Calculated properties

formula & method & result \\
\hline
film of ZnSe$_{2}$ (110) (Pa$\bar{3}$) on C (110) (Fd$\bar{3}$m) & r²SCAN+rVV10 with HSE06 band edges & valence offset (film less substrate) 1.16 eV; conduction offset (film less substrate) -2.50 eV \\
Co$_{2}$B (211) (I4/mcm) on a WS$_{2}$ (0001) (P6$_{3}$/mmc) substrate & r²SCAN+rVV10 & shortest distance across 2.17 Å; interface dipole 0.42 eV \\
film of ZnO (0001)A (P6$_{3}$mc) on SnS$_{2}$ (0001) (P$\bar{3}$m1) & r²SCAN+rVV10 with HSE06 band edges & valence offset (film less substrate) -0.91 eV; conduction offset (film less substrate) -0.67 eV \\
SnSe$_{2}$/HfSSe van der Waals heterostructure & r²SCAN+rVV10 with HSE06 band edges & electron barrier from the lower sheet into the upper -0.274 eV \\